Computed values

Formula, Symmetry, System, Method, Result
B1 Ni2 Pd1, "Cmcm, #63", "C atom occupying a B lattice site, 1 in 6", BEEF-vdW, substitution energy 1.77 eV
Hf3Ni2Si4, C2/m, "(010) surface, 7.8 Å film", DFT-r2SCAN, mean distance to the nearest neighbour 2.403 Å; distance between the film's outermost nuclei 6.214 Å; shortest distance between two atoms 2.179 Å
orthorhombic YFeO3, Pnma, -, vdW-DF, magnetic moment 0.55 μB/atom
NaCaTa2N4, P2/m, -, DFT (LDA), density of states within about 0.4 eV of the Fermi level 0.257 states/eV per atom
Co3 Fe1 La4 N4 Sn4, "I-42m, #121", -, DFT-PBEsol, density 7.739 g/cm³; mean distance to the nearest neighbour 2.291 Å; lattice constant a 5.431 Å; lattice constant c 19.19 Å; mean distance from Co to its 8 nearest neighbours 2.589 Å; mean distance from Fe to its 8 nearest neighbours 2.619 Å
Cl6 Hg3 Se2 Zr1, "P2_1/c, #14", "Ga atom occupying a Hg lattice site (site 1 of 2), 8.33% Ga", rVV10, computed widest gap near the Fermi level 1.489 eV; computed gap between filled and empty levels 0.076 eV
Be1 Cr2 Ru4 Sn1, "P4/mmm, #123", -, DFT-HSE06, density of states within about 0.4 eV of the Fermi level 0.371 states/eV per atom; spin polarisation near the Fermi level 23.73 %; largest spin moment on one atom 3.019 μB
ordered In0.25Al0.75P, "Pm, #6", "Si atom occupying an Al lattice site (site 2 of 3), 1 in 12", DFT-r2SCAN, substitution energy 2.25 eV